Within r2SCAN+D4, Br_O in Zn2SiO4-II (1 of 16 replaced) is found to have an energy of substitution of 5.49 eV.
Pd_Co in Fe2CoGe in F-43m, no. 216 (1 of 8 replaced) was studied in r2SCAN (remark: doubtful: it includes the strain energy of another functional's geometry), where its energy of substitution equals -0.07 eV.
Ga_Sn in CaBi2SnO6 in R3, no. 146 (1 of 4 replaced) was studied in HSE06 (remark: doubtful: it includes the strain energy of another functional's geometry), where its energy of substitution equals 1.72 eV.
Within r2SCAN-L, Sn substituting for As in Sc2PAs in P4/mmm (1 in 8) (remark: doubtful: it includes the strain energy of another functional's geometry) is found to have an energy of substitution of 2.95 eV.
Within PBEsol, Hg_Cd in Cu2CdO4 in I41/a, no. 88 (1 of 4 replaced) is found to have an energy of substitution of 1.80 eV.
Pb substituting for Sb in Hf6IrSb2 in P31m (1 in 6) was studied in TM (remark: doubtful: it includes the strain energy of another functional's geometry), where its energy of substitution equals 1.55 eV.
Within HSE06, Ge_C in MAX-phase Ta2GaC (1 of 8 replaced) is found to have an energy of substitution of 5.17 eV.
Within r2SCAN, Zr substituting for La (next to 4 Ag, 6 La and 4 Zn) in La4AgZn3 in P4/mmm (1 in 16) is found to have an energy of substitution of 0.66 eV.
Within MS-PBEl, Na_Si in CsCl-type RuSi (1 of 16 replaced) is found to have an energy of substitution of 2.34 eV.
Ga_Cd (site 2 of 2) in Cd2HgSe3 in R3, no. 146 (1 of 8 replaced) was studied in LDA (remark: doubtful: it includes the strain energy of another functional's geometry), where its energy of substitution equals 0.51 eV.
Mo_V in Nb2VAu2 in I4/mmm, no. 139 (1 of 5 replaced) was studied in PET-OMat-S (machine-learned potential), where its energy of substitution equals -0.14 eV.
Within SevenNet-l3i5 (machine-learned potential), Al_Ga (site 1 of 2) in BaGa4O7 in Pmn21, no. 31 (1 of 16 replaced) is found to have an energy of substitution of -2.90 eV.